DFT results

We ran hybrid DFT (HSE06) on orthorhombic GaPd2NaSe4 (space group Pmmn) and found that its magnetization M is 0.00 μB/atom.
We ran DFT (r2SCAN) on monoclinic Lu2SiO6 (space group C2/c) and found that its magnetization M is 0.00 μB/atom.
When trigonal Sr2BaNa4K2O6 (space group P-3m1) is calculated with r²SCAN+rVV10, the magnetization M is 0.00 μB/atom.
We ran DFT (r2SCAN) on hexagonal W7In8Se14S8 (space group P-6) and found that its magnetization M is 0.00 μB/atom.
When orthorhombic Au6Ti2Hf (space group Immm) is calculated with DFT (r2SCAN), the magnetization M is 0.00 μB/atom.
When tetragonal Ni4ZrGe2 (space group P4_2/mnm) is calculated with DFT (LDA), the magnetization M is 0.00 μB/atom.
We ran DFT (r2SCAN) on monoclinic Hf23MgC12N12 (space group Pm) and found that its magnetization M is 0.00 μB/atom.
When orthorhombic HfGdLa2O5N (space group Cmc2_1) is calculated with DFT (r2SCAN), the magnetization M is 0.00 μB/atom.